Simulation summary

r2SCAN molecular dynamics gives the F PKA in AlF3 (α-AlF3 structure, bonded to 2 Al, 176-atom cell at 0 K, kicked about 3° off [10-10], 49° from pointing at a bonded neighbour, on a line that passes 0.3 Å from the F atom 5.0 Å ahead, one trajectory after a recoil of 29.7 eV) a kinetic energy of the primary knock-on atom at 3.24 fs of 27.74 eV, a kinetic energy of the primary knock-on atom at 4.55 fs of 25.70 eV, a kinetic energy of the primary knock-on atom at 6.56 fs of 21.18 eV, a kinetic energy of the primary knock-on atom at 9.47 fs of 12.40 eV, a kinetic energy of the primary knock-on atom at 14.13 fs of 7.01 eV and a kinetic energy of the primary knock-on atom at 20.36 fs of 5.28 eV.